Compound  Space group  Theory  Remark  net magnetization [μ_B/atom]  measured
tetragonal AgCu₂SbTe₄  I4̄2m  HSE06  -  0.00  -
orthorhombic SrZnOS  Cmcm  HSE06  -  0.00  -
monoclinic LaAsP  P2₁/c  r²SCAN+rVV10  -  0.00  -
tetragonal CaLa₂In₃  P4/mmm  r2SCAN  -  0.00  -
rhombohedral AuBi₃  R3̄m  r²SCAN+rVV10  -  0.00  -
hexagonal In₂Bi  P6₃/mmc  LDA  -  0.00  -
PuNi3-type ThFe₃  -  r2SCAN  -  1.63  saturation moment per atom 1.03 μB (PuNi3 type, 0 K)
BaIn3Sn2  P-3m1  r²SCAN+rVV10  -  0.00  -
G-phase Sc₆Ni₁₆Ge₇  -  r²SCAN+rVV10  the magnetic order is undecided  0.03  -
orthorhombic Er₃Cu₄Ge₄  Immm  r2SCAN  4f moments left out  0.00  -
monoclinic Li₅BiO₅  C2/m  r2SCAN  -  0.00  -
cubic Rb₂AgScF₆  Fm3̄m  r2SCAN  -  0.00  -